Simulation summary

compound & symmetry & case & theory & remark & result \\
\hline
WSbS3 & P3m1 & - & DFT (LDA) & - & N(E) within ~0.2 eV of E_F 0.571 states/eV per atom \\
Ni3Ga4 & C2/m & +3% [010]/[100] shear strain & DFT-PBEsol & - & N(E) within ~0.2 eV of E_F 0.460 states/eV per atom; E_strain 1.315 meV/atom; shear component of the stress tensor 1.009 GPa \\
InAlNSb & R3m & - & DFT-PBEsol & - & N(E) within ~0.2 eV of E_F 0.242 states/eV per atom \\
CoIr & R-3m & - & DFT-PBE & not the ground state & N(E) within ~0.2 eV of E_F 1.348 states/eV per atom; mean carrier speed at the Fermi energy 4.102 10⁵ m/s; spin polarization near the Fermi level -7.34 %; largest on-site spin moment 1.354 Bohr magnetons \\
TiTaGe4 & F222 & - & DFT-PBEsol & - & N(E) within ~0.2 eV of E_F 0.326 states/eV per atom \\
HfVMo2N4 & Pmm2 & - & rSCAN & - & N(E) within ~0.2 eV of E_F 0.311 states/eV per atom \\
VRh2Sn & I4/mmm & +0.5% equibiaxial strain in (001) & DFT-r2SCAN & - & N(E) within ~0.2 eV of E_F 0.683 states/eV per atom; mean carrier speed at the Fermi energy 3.138 10⁵ m/s; spin polarization near the Fermi level 59.77 %; largest on-site spin moment 1.739 Bohr magnetons; E_strain 0.509 meV/atom; mean biaxial stress (tension positive) 1.121 GPa \\
WRe7 & Pmmm & - & DFT-PBEsol & - & N(E) within ~0.2 eV of E_F 0.810 states/eV per atom \\
PtNi2 & P-3m1 & - & DFT-r2SCAN & - & N(E) within ~0.2 eV of E_F 1.148 states/eV per atom; mean carrier speed at the Fermi energy 3.395 10⁵ m/s; spin polarization near the Fermi level -72.95 %; largest on-site spin moment 0.831 Bohr magnetons \\
KYIn2Bi2 & Pmm2 & at 3 GPa & DFT (LDA) & - & N(E) within ~0.2 eV of E_F 0.398 states/eV per atom \\
Fe7Co & P-6m2 & at 4 GPa & r²SCAN+rVV10 & - & N(E) within ~0.2 eV of E_F 1.186 states/eV per atom \\
SnSi3Ge4 & P3m1 & +3% [0001]/[1-100] shear strain & optB88-vdW & - & N(E) within ~0.2 eV of E_F 0.097 states/eV per atom \\
BaFe2HfO6 & P4/mmm & on the lattice of BaAl2HfO6 & DFT (LDA) & - & N(E) within ~0.2 eV of E_F 0.506 states/eV per atom; spin polarization near the Fermi level -52.01 %; largest on-site spin moment 1.800 Bohr magnetons \\
CoNi3Ge2Si2 & Pm & +1% uniaxial deformation along [001] & r²SCAN+rVV10 & - & N(E) within ~0.2 eV of E_F 0.284 states/eV per atom \\
MoReTe4 & - & sheet & DFT-r2SCAN & - & N(E) within ~0.2 eV of E_F 0.328 states/eV per atom \\
NbWC2 & Pmm2 & - & DFT-r2SCAN & - & N(E) within ~0.2 eV of E_F 0.607 states/eV per atom; mean carrier speed at the Fermi energy 3.708 10⁵ m/s \\